r2SCAN meta-GGA predicts that SrMg2(PO4)2 in P-3 has a lattice thermal conductivity in its best direction at 300 K by the Boltzmann equation in r2SCAN of 1.95 W/(m K). r2SCAN meta-GGA gives Co₃BeSi₄ in R3m, no. 160 a bulk modulus of 198 GPa. Boltzmann equation in r²SCAN+rVV10 predicts that NaInSb2 in P-421m (temperature: 300) has a mean lattice thermal conductivity at 300 K by the Boltzmann equation in r2SCAN of 1.30 W/(m K), a lattice thermal conductivity in its worst direction at 300 K by the Boltzmann equation in r2SCAN of 0.56 W/(m K), a ratio of the best direction's lattice thermal conductivity to the worst's at 300 K by the Boltzmann equation in r2SCAN of 2.99, a mean width of the phonons, as a share of their frequency, at 300 K by the Boltzmann equation in r2SCAN of 4.70 % and a share of the lattice thermal conductivity that is tunnelling between modes at 300 K by the Boltzmann equation in r2SCAN of 8.18 %. HSE06 hybrid DFT predicts that HgCdBr4 in R-3m has a calculated band gap of 3.05 eV. r²SCAN+rVV10 predicts that (SF3)(BF4) in I222 has a formation energy of -2.36 eV per atom. As measured, (SF3)(BF4) (phase not stated) has a formation enthalpy of -2025 kJ/mol (298 K). HSE06 hybrid DFT predicts that Hg₂NbSbO₆ in C2, no. 5 has a magnetic moment of 0.00 μB per atom. r²SCAN+rVV10 predicts that Ba₅SrTe₂O₁₂ in I4₁/a, no. 88 (temperature: 300) has a lattice thermal conductivity in its best direction at 300 K by the Boltzmann equation in r2SCAN of 0.76 W/(m K), a mean lattice thermal conductivity with one isotope of each element at 300 K by the Boltzmann equation in r2SCAN of 0.71 W/(m K), a share of the heat-carrying phonons' scattering that is by four-phonon collisions at 300 K by the Boltzmann equation in r2SCAN of 15.6 %, a free path beyond which half of the heat is carried at 300 K by the Boltzmann equation in r2SCAN of 9.6 nm, a lattice thermal conductivity along a at 300 K by the Boltzmann equation in r2SCAN of 0.76 W/(m K) and a lattice thermal conductivity along b at 300 K by the Boltzmann equation in r2SCAN of 0.76 W/(m K). r²SCAN's bands fitted to HSE06's (with spin-orbit coupling) gives SrZn₂Sb₂ in Pnma, no. 62 (temperature: 300, bands: hse06, carriers: holes, doping: 19) a band gap of the bands used, in HSE06 with spin-orbit coupling of 0.48 eV. harmonic phonons (r²SCAN, with PBEsol+U's Born charges) gives ScVCrSn in F-43m a lowest optical phonon at Γ (negative if imaginary) by r2SCAN of 165 cm⁻¹, a highest phonon at Γ without the LO shift by r2SCAN of 254 cm⁻¹, a lowest phonon among the waves that double the cell (negative if imaginary) by r2SCAN of 89 cm⁻¹, a most imaginary phonon (negative, or 0 if there is none) by r2SCAN of 0 cm⁻¹, a top of the phonon spectrum by r2SCAN of 272 cm⁻¹ and a mean phonon frequency by r2SCAN of 177 cm⁻¹. r²SCAN, for the best-conducting or the mean polarisation predicts that Cu₆₄O in Amm2, no. 38 (remark: above a zero of ε1 at 4.72 eV that is too damped to count) has an energy of the lowest plasmon for the best-conducting or the mean polarisation of 10.26 eV. r²SCAN+rVV10 predicts that rock-salt ZrN in Fm-3m has a formation energy of -2.02 eV per atom. When it is measured, the formation enthalpy is -365.5 kJ/mol (298 K). r²SCAN+U predicts that CoMnO₃ in R-3, no. 148 has a shear modulus of 86 GPa and a Young's modulus of 226 GPa. r2SCAN meta-GGA predicts that ordered Ta₀.₅Nb₂.₅Sn in P-4m2, no. 115 has a volume of 18.6 Å³ per atom. r2SCAN meta-GGA predicts that NbIr₂B₂ in Imm2, no. 44 has a shear modulus of 138 GPa and a Young's modulus of 360 GPa. r²SCAN+U predicts that FePd15O16 in Fmmm (remark: the magnetic order is undecided) has a largest atomic moment of 3.42 μB, a magnetisation of 0.11 T, a size of the spin polarisation at Fermi level of 10 % and a lead of parallel spins over the best other order of 0.0 meV per magnetic atom. Boltzmann equation in the hybrid HSE06 gives CrGeO3 in P-31m (temperature: 300) (remark: without scattering by spins) a mean lattice thermal conductivity in HSE06 at 300 K of 55.3 W/(m K), a lattice thermal conductivity in its worst direction at 300 K by the Boltzmann equation in HSE06 of 33.19 W/(m K) and a ratio of the best direction's lattice thermal conductivity to the worst's at 300 K by the Boltzmann equation in HSE06 of 2.00.